Computed values

SCAN+rVV10 predicts that CsHg2GaSe4 (space group I222) has a ΔHf of -0.65 eV atom⁻¹.

DFT-PBEsol gives AlPTeSe3 (space group P1) a ΔHf of -0.27 eV atom⁻¹.

RPA@PBEsol predicts that Cr3N2 (space group R-3m) (remark: doubtful: it includes the strain energy of another functional's geometry) has a ΔHf of -0.30 eV atom⁻¹.

DFT-PBEsol predicts that CdP2 (cadmium diphosphide) (space group P63/mmc) has a ΔHf of 0.09 eV atom⁻¹.

PET-MAD-S 1.6 (machine-learned potential) predicts that Sc2InAlN4 (space group P4mm) has a ΔHf of -1.35 eV atom⁻¹.

DFT (LDA) gives ordered YHfGe0.5Si0.5 (space group P4mm) a ΔHf of -0.71 eV atom⁻¹.

AM05 predicts that Hf4Nb4ZnIn (space group Cmmm) (remark: doubtful: it includes the strain energy of another functional's geometry) has a ΔHf of -0.11 eV atom⁻¹.

PET-OMat-S (machine-learned potential) predicts that ordered BeSn0.5Si0.5As2 (space group I-4) has a ΔHf of -0.19 eV atom⁻¹.

DFT-PBEsol predicts that Cu2ZnHfSe4 (space group I-42m) has a ΔHf of -0.57 eV atom⁻¹.

MACE-MPA-0 (machine-learned potential) predicts that Ba2CN2O (space group R-3m) has a ΔHf of -1.46 eV atom⁻¹.

DFT-PBEsol predicts that ordered In0.4Al0.6P (space group I-4m2) has a ΔHf of -0.42 eV atom⁻¹.

DFT-HSE06 gives KLiSeO4 (space group F-43m) a ΔHf of -1.45 eV atom⁻¹.

DFT (LDA) predicts that PbB2GeO6 (space group R-3) (remark: doubtful: it includes the strain energy of another functional's geometry) has a ΔHf of -2.30 eV atom⁻¹.

WC predicts that ordered Mg0.2Zn0.8S0.6Te0.4 (space group I-4m2) (remark: doubtful: it includes the strain energy of another functional's geometry) has a ΔHf of -0.68 eV atom⁻¹.

SG4 gives Ti3Pt2Ga (space group P4/mmm) a ΔHf of -0.79 eV atom⁻¹.

DFT-PBEsol gives LaAuAl5 (space group P4/mmm) a ΔHf of -0.34 eV atom⁻¹.

PET-OMat-S (machine-learned potential) gives TiWCu2Ge4 (space group P4mm) a ΔHf of -0.08 eV atom⁻¹.

AM05 gives Ba2CaSnTe4 (space group P2/m) a ΔHf of -1.32 eV atom⁻¹.

DFT-PBEsol gives CsLiSO4 (space group F-43m) a ΔHf of -1.99 eV atom⁻¹.

DFT-r2SCAN gives Al2O3 (aluminium oxide) (space group P63/mmc) a ΔHf of -3.21 eV atom⁻¹. Experimentally, Al2O3 (phase not stated) has a formation enthalpy of -1676 kJ/mol, or -3.474 eV/atom (298.15 K).

r²SCAN+rVV10 gives In2SiSTe2 (space group P3m1) (remark: doubtful: it includes the strain energy of another functional's geometry) a ΔHf of -0.19 eV atom⁻¹.

DFT-r2SCAN predicts that double perovskite Ba2YSbO6 (space group Fm-3m) has a ΔHf of -2.96 eV atom⁻¹.

PET-OMAD-S (machine-learned potential) gives Au2GeSb (space group R-3m) (remark: doubtful: it relaxed to a cell whose proportions differ from the given one's by over 8%) a ΔHf of 0.03 eV atom⁻¹.

DFT-PBEsol gives NaKTe (space group F-43m) a ΔHf of -0.91 eV atom⁻¹.